Computed values

A neutral vacant sulfur site (site 6 of 6) in trigonal Hg5ZnS6 in P3m1, #156 (36-atom cell) was studied in r2SCAN+D3(BJ)-ATM, where its calculated maximum gap around the Fermi energy equals 0.616 eV and its calculated HOMO-LUMO gap equals 0.616 eV.

Cu2Bi2O2SSe in P4mm was studied in MACE-MPA-0+D3(BJ) (machine-learned potential), where its lowest zone-centre optic mode frequency (negative when imaginary) equals 54.29 1/cm.

SrAg8Ga4 in P-1 was studied in OFR2, where its density of electronic states g(E) within roughly 0.4 eV on either side of the Fermi level equals 0.303 states/eV per atom.

Within r2SCAN+D3(BJ), Te2Se in R3m is found to have a lattice constant a of 4.065 Å and a unit cell dimension c of 19.41 Å.